Computed values

Ag_Al substitution at the Σ5 (210)[001] STGB in Cu3Au-type Al₃Sc, solute coverage of 0.89 nm⁻²
functional: PBEsol
remark: not checked against measurements
ΔE_seg, most stable site, referenced to the like site in bulk Al₃Sc (negative for binding): -0.55 eV